DFT results

## GaRuO4 (gallium ruthenium oxide) (I41md, #109)
r2SCAN results
largest atomic moment: 1.40 μB
magnetisation: 0.00 T
lead of parallel spins over the best other order: -149 meV per magnetic atom